Calculated properties

Crystal; Space group; Functional; Result
Ru₃Ba₂O₉; I23, cubic; r2SCAN; "5d-projected local density of states at the Fermi level per eV per barium atom 0.014; 4d-projected local density of states at the Fermi level per eV per ruthenium atom 0.35; 2p-projected local density of states at the Fermi level per eV per oxygen atom 0.067"
KLiWF6; C2/c; r²SCAN+U; "magnitude of the spin contribution to the tungsten magnetic moment in the presence of SOC 0.91 μB; total ms (with SOC) 1.95 μB per formula unit"
LiGeSbO5; C2/c; r2SCAN; V/N 11.7 Å3/atom
Al₂Rh₂Fe₂TiHf; P-4m2, tetragonal; r2SCAN; K0 205 GPa